DFT results

Task: estimate the HSE06 + spin-orbit coupling result for conduction-band electrons in K3Nb3O6(BO3)2 in P31m.
Answer: highest power factor over relaxation time (with a coefficient of at least 100 microvolt per K, 300 K) 4.2 ×10¹⁰ W/(m K² s)

Task: estimate the HSE06 + spin-orbit coupling result for conduction-band electrons in RbBe2(BO3)F2 in R-3c.
Answer: highest power factor over relaxation time (300 K) 3.1 ×10¹⁰ W/(m K² s), highest power factor over relaxation time (600 K) 9.5 ×10¹⁰ W/(m K² s) and highest power factor over relaxation time (900 K) 17 ×10¹⁰ W/(m K² s)

Task: estimate the r²SCAN + spin-orbit coupling result for holes in the valence band of SrYAgSeS2 in Cmcm.
Answer: highest power factor over relaxation time (300 K) 9.4 ×10¹⁰ W/(m K² s), highest power factor over relaxation time (600 K) 24 ×10¹⁰ W/(m K² s) and highest power factor over relaxation time (900 K) 35 ×10¹⁰ W/(m K² s)

Task: estimate the HSE06 + spin-orbit coupling result for holes in Ge3Se2S in C2/m.
Answer: highest power factor over relaxation time (300 K) 5.0 ×10¹⁰ W/(m K² s), highest power factor over relaxation time (600 K) 24 ×10¹⁰ W/(m K² s) and highest power factor over relaxation time (900 K) 58 ×10¹⁰ W/(m K² s)